Calculated properties

According to r2SCAN, Ga$_4$IrY (Cmcm) has a NN Ir–Ga separation of 2.43 angstrom, a shortest Ga–Ga distance of 2.65 angstrom and a NN Y–Ga separation of 2.89 angstrom.
At the r2SCAN level, NbSr$_2$N$_3$ (Cmc2$_1$) shows a second-order elastic constant C$_{11}$ of 138 GPa, a second-order elastic constant C$_{12}$ of 83.2 GPa, a second-order elastic constant C$_{13}$ of 62.1 GPa, a second-order elastic constant C$_{22}$ of 145 GPa, a second-order elastic constant C$_{23}$ of 73.0 GPa and a second-order elastic constant C$_{33}$ of 101 GPa.
According to r2SCAN+rVV10, Rb$_2$TeI$_2$Br$_4$ (I4/m) has a DOS effective mass m$_d$* of the conduction band of 1.4 m_0, a conduction-band effective DOS at 300 K of 4e+19 cm⁻³, a spacing of the two lowest CBs of 0.87 eV, an effective mass (holes) of 1.2 m_0, a hole DOS effective mass of 1.4 m_0 and a valence band effective density of states N$_v$ at 300 K of 4.1e+19 cm⁻³.
At the r2SCAN level, URuAl (P-62m) shows a number of 3p electrons per aluminum atom in filled states of 1.8 and an occupied Al 3p band center relative to the Fermi level of -2.85 eV.
At the r2SCAN level, Li2CuAsO4 (Pmn21) shows an E$_{hull}$ of 52 meV per atom, a cohesion energy of 4.29 eV per atom and a mass density of 4.13 g/cm³.
At the r2SCAN+U level, Nb$_2$UO$_6$ (C2/m) shows a hole effective mass along b of 2.6 m_0 and a valence-band hole effective mass at an angle of 5° to a of 8.9 m_0.
At the r2SCAN level, GaSc$_3$C (Pm-3m) shows an imaginary dielectric function ε$_2$ (interband only) at 3 eV of 16 and an imaginary dielectric function ε$_2$ (interband only) at 5 eV of 11.
At the r2SCAN level, Ru$_3$NiSb$_8$ (P2/m) shows a μ_0M_s of 0.028 T and a Fermi-level spin polarization of 44 %.
At the r2SCAN+rVV10 level, Ca6As2N (P21/c) shows a ρ × λ (worst axis) of 669 ×10⁻¹⁶ Ω m² and a transport spin polarisation of 100 %.
At the r2SCAN level, Ti3Co2Ni (P-3m1) shows a computed E$_{gap}$ of 0.00 eV.
According to r2SCAN, Al$_4$CuPd$_3$Ca$_2$ (P-4m2) has an average Bader charge of Ca of 1.43 e, an average Bader charge of Pd of -2.46 e, an average Bader charge of Cu of -1.19 e and an average Bader charge of Al of 1.43 e.
According to r2SCAN shifted to the HSE06 gap, Bi$_6$MgO$_{20}$As$_4$ (P-1) has an optical absorption edge at 1 μm⁻¹ (direct transitions only) of 4.84 eV, a computed optical absorption onset relative to E$_g$ of 0.13 eV, an optical absorption edge at 10 μm⁻¹ (direct transitions only) of 5.22 eV, a direct contribution to the absorption coefficient at 589 nm of 0.00 per μm and an ideal PCE at 0.5 μm absorber thickness (direct transitions only) of 0.0 %.
According to r2SCAN, Sn$_2$Ni$_9$W (P4/mmm) has a number of 5d electrons per tungsten atom in filled states of 5.0, an occupied W 5d band center relative to the Fermi level of -4.16 eV, a number of 3d electrons per nickel atom in filled states of 8.9, an occupied Ni 3d band center relative to the Fermi level of -2.33 eV, a number of 5s electrons per tin atom in filled states of 1.4 and an occupied Sn 5s band center relative to the Fermi level of -8.94 eV.
According to r2SCAN, Sc3CoAg2 (Cmmm) has a number of 3d electrons per scandium atom in filled states of 1.9, an occupied Sc 3d band center relative to the Fermi level of -1.71 eV, a number of 3d electrons per cobalt atom in filled states of 7.8, an occupied Co 3d band center relative to the Fermi level of -2.07 eV, a number of 4d electrons per silver atom in filled states of 9.7 and an occupied Ag 4d band center relative to the Fermi level of -5.41 eV.
According to r2SCAN+rVV10, NpO$_5$Se (P2$_1$/m) has an electron mass in a direction 21° away from the perpendicular to the b–c plane of 39 m_0.
At the r2SCAN+rVV10 level, PdSb2S4 (P21/c) shows a rate of change of the band gap with pressure of -105 meV/GPa, a computed bandgap volume deformation potential α$_V$ of 2.97 eV, a computed derivative of the smallest direct gap with respect to ln V of 3.84 eV and a B of 28.4 GPa.
According to r2SCAN+U, NiCuBaF$_7$ (C2) has a second-order elastic constant C$_{11}$ of 141 GPa, a second-order elastic constant C$_{12}$ of 42.6 GPa, a second-order elastic constant C$_{13}$ of 46.8 GPa, a second-order elastic constant C$_{22}$ of 106 GPa, a second-order elastic constant C$_{23}$ of 55.8 GPa and a second-order elastic constant C$_{33}$ of 95.3 GPa.
According to HSE06, RuAgCl$_4$ (P-1) has a computed E$_{gap}$ of 1.51 eV.
According to r2SCAN+rVV10, Sb$_3$Te (Cmcm) has a formation energy of 0.04 eV per atom.
At the r2SCAN+rVV10 level, Ba3Sc2O5Br2 (I4/mmm) shows an electron mass m* in the basal (ab) plane of 0.51 m_0 and an electron effective mass along c of 2.2 m_0.
According to r2SCAN, Fe$_2$MgB$_4$ (Immm) has a formation energy of -0.16 eV per atom.
According to r2SCAN+rVV10, Ga$_2$Ca$_2$Se$_2$S$_3$ (P-3m1) has a computed E$_{gap}$ of 1.31 eV.
According to r2SCAN+U shifted to the HSE06 gap, TlSr3NiO6 (C2/c) has a computed optical absorption onset relative to E$_g$ of 0.20 eV, an optical absorption edge at 10 μm⁻¹ (direct transitions only) of 3.36 eV, a direct contribution to the absorption coefficient at 589 nm of 0.00 per μm and an ideal PCE at 0.5 μm absorber thickness (direct transitions only) of 8.8 %.
According to r2SCAN+rVV10, As$_2$S$_3$ (R-3m) has a second-order elastic constant C$_{11}$ of 134 GPa, a second-order elastic constant C$_{12}$ of 36.1 GPa, a second-order elastic constant C$_{13}$ of 16.5 GPa, a second-order elastic constant C$_{33}$ of 41.0 GPa, a second-order elastic constant C$_{44}$ of 16.0 GPa and a second-order elastic constant C$_{14}$ of -6.6 GPa.